We ran PBEsol on wurtzite SiGe [P63mc] and found that its lattice constant a is 3.899 Å, its lattice constant c is 6.437 Å, its density is 3.947 g/cm³, its mean distance to the nearest neighbour is 2.392 Å, its shortest distance from Ge to its first shell of neighbours is 2.392 Å and its longest distance from Ge to its first shell of neighbours is 2.409 Å.
When rock salt TiN ((001)-plane biaxial strain: +0.75%) is calculated with PBE, the density of states within about 0.2 eV of the Fermi level is 0.433 states/eV per atom, the mean Fermi velocity is 6.895 10⁵ m/s, the energy relative to the unstrained cell is 1.932 meV/atom and the mean in-plane stress, positive in tension is 4.578 GPa.
When TaGe [Fm-3m] is calculated with PBE, the bulk modulus is 151 GPa.
We ran HSE06@PBE on KLi6BiO6 [R-3m] and found that its computed smallest direct gap is 3.026 eV.
We ran rev-vdW-DF2+U on trigonal Cu$_2$InGaO$_4$ [P$\bar{3}$m1] and found that its electron effective mass is 0.40 m_e.
We ran HSE06@PBE on an atomically thin sheet of In$_2$SeS (remark: doubtful) and found that its electron affinity is 4.25 eV.
We ran r²SCAN on monoclinic MgZnO$_2$ [C2/m] (pressure: 7.5 GPa) and found that its lattice constant a is 9.815 Å, its lattice constant b is 2.960 Å, its lattice constant c is 5.117 Å, its density is 5.522 g/cm³, its mean distance to the nearest neighbour is 2.081 Å and its shortest distance from Zn to its first shell of neighbours is 2.100 Å.
We ran MACE-MPA-0 (machine-learned potential) on orthorhombic Fe$_2$NiB$_3$ [Cmcm] ((001)-plane biaxial strain: -3%) and found that its volume is 7.6 Å³/atom.
We ran MACE-MPA-0 (machine-learned potential) on rhombohedral In$_3$Ga$_2$N$_5$ [R$\bar{3}$m] and found that its elastic constant C44 is 87.83 GPa, its Poisson's ratio (Hill average) is 0.288, its longitudinal speed of sound in a polycrystal is 6.146 km/s, its transverse speed of sound in a polycrystal is 3.351 km/s and its elastic Debye temperature is 490.5 K.
When tetragonal SnWO$_5$ [I4mm] is calculated with LDA, the formation energy is -1.90 eV/atom.
We ran PBE on BaSrCd4Sb4 [P2/m] (on the lattice of BaCaCd4Sb4) and found that its mean distance to the nearest neighbour is 3.000 Å and its mean distance from the Sr site to its 6 nearest neighbours is 3.392 Å.
We ran PBEsol on YNi4B [P6/mmm] and found that its density of states within about 0.4 eV of the Fermi level is 0.588 states/eV per atom.
We ran PBE+D3(BJ) on tetragonal Ca$_2$TeSe [P4/mmm] and found that its volume is 28.4 Å³/atom.
When tetragonal LiMg$_6$InO$_8$ [P4/mmm] is calculated with HSE06@PBE, the computed band gap is 3.90 eV.
When NiAuIn2 [P2/m] is calculated with PBE, the density of states within about 0.4 eV of the Fermi level is 0.381 states/eV per atom.
When Mn5Co3 [Im-3m] is calculated with r2SCAN+rVV10 (remark: doubtful: it includes the strain energy of another functional's geometry), the formation energy is 0.07 eV/atom.
We ran PET-OMat-S (machine-learned potential) on zinc blende GaP and found that its bulk modulus is 75 GPa. When GaP (F-43m) is measured, the bulk modulus is 88.2 GPa (zincblende, ultrasonic).
When monoclinic TaNbO$_5$ [Pm] ((001)-plane biaxial strain: -0.75%) is calculated with MACE-MPA-0 (machine-learned potential), the volume is 14.2 Å³/atom.
When SnGeO4 [P-421m] is calculated with HSEsol, the computed smallest direct gap is 2.803 eV.
When α-KBH$_4$ [F$\bar{4}$3m] (ε_[110] = +1%, uniaxial) is calculated with r²SCAN (remark: doubtful), the electron effective mass is 0.65 m_e.
When monoclinic Hf$_2$GeSiO$_8$ [Pm] is calculated with PET-OMat-S (machine-learned potential), the bulk modulus is 220 GPa.
When cuprite Cu$_2$O is calculated with PBEsol0, the computed band gap is 2.84 eV. Experimentally, Cu2O (Pn-3m) has a band gap of 2.17 eV.
When tetragonal HfZrO$_4$ [P$\bar{4}$m2] ([001], [110] shear strain component = +6.75%) is calculated with optB88-vdW, the computed band gap is 4.33 eV.
When W4GaS8 [F-43m] (-0.75% biaxial strain in the (001) plane) is calculated with vdW-DF2 (remark: doubtful: the average over energy may be far from the value at the Fermi level itself, and can even change the other way), the density of states within about 0.4 eV of the Fermi level is 0.377 states/eV per atom.
We ran PBEsol on cubic Sr$_2$InTaO$_6$ [Fm$\bar{3}$m] (remark: doubtful) and found that its hole mass (harmonic mean over directions) is 1.257 m_e.
We ran PBE on orthorhombic WGeSi [Cmmm] ((001)-plane biaxial strain: +1.2%) and found that its volume is 14.8 Å³/atom.
When MoFe3Ge4 [R3] is calculated with PBEsol, the density is 8.748 g/cm³, the mean distance to the nearest neighbour is 2.380 Å, the lattice constant a is 6.660 Å, the lattice constant c is 8.213 Å and the mean distance from the Fe site to its 13 nearest neighbours is 2.696 Å.
We ran SevenNet-0 (machine-learned potential) on FeNiTe2 [P-3m1] (remark: without LO-TO splitting) and found that its highest zone-center phonon is 150 cm-1.
When tetragonal Pb$_4$C$_3$Ge [P$\bar{4}$m2] is calculated with PBEsol (remark: without LO-TO splitting), the highest zone-center phonon is 492 cm-1.
We ran r²SCAN on tetragonal Pt$_6$GaPb [P4/mmm] ((100)-plane biaxial strain: +1%) and found that its lattice constant c is 8.104 Å, its density is 18.53 g/cm³, its mean distance to the nearest neighbour is 2.753 Å, its shortest distance from Pb to its first shell of neighbours is 2.829 Å, its longest distance from Pb to its first shell of neighbours is 2.956 Å and its strain normal to the (100) plane is -1.323 %.
When NaCl-type TmN is calculated with r2SCAN+D4 (remark: not the ground state), the computed band gap is 0.00 eV.
We ran rigid-ion Morse (force field) on orthorhombic TiSiO$_4$ [Cmmm] (uniaxially strained by +2.4% along [100], zero transverse strain) and found that its energy relative to the unstrained cell is 7.153 meV/atom and its uniaxial stress, positive in tension is 9.804 GPa.